Simulation summary

cleavage of Si3H8* into SiH3SiH2SiH2* and H* on the (100) face of Co/Si-terminated CoSi predosed with 0.6 iPr-dad per square nanometre, 1.56 nm² cell, iPr-dad: 1,4-diisopropyl-1,4-diazabutadiene / r2SCAN+rVV10//rev-vdW-DF2 (remark: the same calculation in rev-vdW-DF2 missed its lab check on clean surfaces' barriers; an adsorbate has partly split; an adsorbed state may be short-lived; it may split as it lands; the slab's lower magnetic state isn't used) / activation energy (E_a) relative to the adsorbed reactant state: 0.55 eV
(Ge2O)≡P in place of (Ge2O)≡Ge• near the GeO2/Ge(001) interface, 0.8 Å into the Ge from interface 1 / TASK (remark: one site in one model; one charge is only metastable; the same calculation in HSE06 missed its lab check) / E(+1/0) − E_V, with E_V of Ge: -0.70 eV
reactant complex of the gas-phase abstraction Pt(CH3)2(cod) + O → Pt(cyclo[CH2CH2CHCHCH2CHCHCH])(CH3)2 + OH, triplet; cod: 1,5-cyclooctadiene / ωB97X-D3(BJ) / entropy relative to the separated reactants at 298 K and 1 bar: -116.3 J/(mol K) / length of the additional Pt-O bond between the two reactants: 2.10 Å / bond order (Mayer) of the additional Pt···O bonding interaction between the reactants: 0.74 / sum of Hirshfeld atomic charges Σq over the fragment from reactant 1: 0.28 e / spin density summed over the first reactant's atoms: 0.72
TiN [Fm-3m], B step (close-packed, with a triangular microfacet) on the N-ended (111) surface, unreconstructed, one layer high / r2SCAN+rVV10 on rescaled PBEsol geometries (remark: this method missed its lab check; a single point with large forces left, so relaxing it would change the energy; run without spin, though a magnetic state lies lower; may include a rearrangement that the flat terrace's cell can't make; the unreconstructed terrace may be unstable against steps) / step formation energy β per unit length extrapolated to infinite terrace width from 6.0–13.8 Å wide terraces: -126.3 meV/Å
Si2 V1 [P6_222], bromine trapped by the vanadium vacancy, Br next to 4 V and 8 Si, one Si atom moved from its own site to a site of V, including the vacancy's formation, Br taken from HBr with release of H2, removed V referred to the pure element / PBEsol on rescaled r2SCAN geometries (remark: not checked against measurements) / dissolution energy neglecting zero-point vibrations: 7.05 eV / solution energy with zero-point vibrational energy (ZPVE) evaluated at the r2SCAN level: 7.06 eV
amorphous InZnO_x (In/Zn = 1/5), Zn atom (neighbours O at 1.94, 2.00 and 2.01 Å; H at 1.74 Å; nearest metal Zn at 2.74 Å; 1.74 Å from the defect) at an O vacancy holding one H (charge +1; as H on metal; the missing O was bonded to 2 In and 1 Zn; nearest metals Zn at 2.0 Å, In at 2.1 Å, In at 2.5 Å, Zn at 2.8 Å and Zn at 3.2 Å) / HSE06 ΔSCF on r2SCAN geometries (remark: not checked against measurements; a learned potential made the glass; without the cell's charged background, about 0.2 eV higher per unit of positive charge) / Zn 2p core-level binding energy shift relative to the Zn average in the defect-free film: 0.27 eV
amorphous InGaO_x (In/Ga = 1/1), In atom (with a share of the trapped electrons; neighbours O at 2.17, 2.18, 2.18 and 2.24 Å; nearest metal Ga at 3.09 Å; 1.96 Å from the defect) at an O vacancy (charge 0; the missing O was bonded to 3 In and 1 Ga; nearest metals Ga at 1.5 Å, In at 2.0 Å, In at 2.4 Å, In at 2.5 Å and Ga at 3.5 Å) / DFT-r2SCAN (remark: such values missed their lab check, which had only other elements; a learned potential made the glass) / indium-115 quadrupolar coupling C_Q: 316 MHz / asymmetry parameter η of the electric field gradient tensor: 0.11
the reaction Mo(CH2CHCH2)Cp(CO)2* → MoCp(CO)2* + CH2CHCH2* on Mo(321) / harmonic transition-state theory on RPBE//rev-vdW-DF2 (remark: an adsorbate's ring lies on the surface, and has nearly left its metal; DFT didn't follow the whole path) / decadic logarithm of the forward rate coefficient in s⁻¹ at 200 °C: 6.0 / decadic logarithm of the forward rate coefficient in s⁻¹ at 300 °C: 7.3 / decadic logarithm of the forward rate coefficient in s⁻¹ at 400 °C: 8.1
gaseous SnCl3(acac), name: (acetylacetonato)trichlorotin / G0W0@ωB97X-D3(BJ)//ωB97X-D3(BJ) (remark: not checked against measurements) / IE of occupied level 20, numbered from the top with degenerate levels merged: 17.7 eV / IE of occupied level 21, numbered from the top with degenerate levels merged: 19.7 eV / IE of occupied level 22, numbered from the top with degenerate levels merged: 20.3 eV / IE of occupied level 23, numbered from the top with degenerate levels merged: 23.6 eV / IE of occupied level 24, numbered from the top with degenerate levels merged: 24.5 eV / IE of occupied level 25, numbered from the top with degenerate levels merged: 24.5 eV
monoclinic HfO2, In_Hf-Vac_O, charge -3, on the O site with 3 Hf at 2.04 to 2.14 Å / DFT-r2SCAN (remark: such values missed their lab check) / initial-state O 1s core-level binding energy shift relative to pristine bulk, averaged over 2 atoms at 3.2 Å from the defect center (highest value among 3 inequivalent site types at that distance): -0.43 eV / initial-state shift in O 1s core-electron binding energy (ΔCEBE) from its perfect-crystal value, for a single atom 3.3 Å from the defect center: -1.23 eV / initial-state shift in O 1s core-electron binding energy (ΔCEBE) from its perfect-crystal value, for a single atom 3.4 Å from the defect center: -0.24 eV / initial-state shift in O 1s core-electron binding energy (ΔCEBE) from its perfect-crystal value, for a single atom 3.6 Å from the defect center: -0.47 eV
amorphous Si52N56H16 (a model of Si-rich SiN:H at 13 at.% H concentration), one NH3 molecule / PBE0-D3(BJ) on r2SCAN+rVV10 geometries (remark: not checked against measurements; the glass is a bond-switching model; for the intact gas, which may also react with the glass) / incorporation energy at the lowest-energy site (relative to the isolated gas species, negative if bound, median of 5 supercells): -0.65 eV
non-crystalline La2Si2O7, reaction La-O + HCl → La-Cl + H-O of one molecule with one La-O bond, at one 2.41 Å bond picked for a low transition state, with the attacked La bonded to 7 O, and the leaving O to 1 Si and 2 La at angles of 97° and 121° to the bond / PBE0-D3(BJ) on r2SCAN+rVV10 geometries (remark: a learned potential made the glass; the molecule falls apart with no barrier; the attacked bond doesn't fully break) / calculated Γ-point band gap of the product supercell: 6.83 eV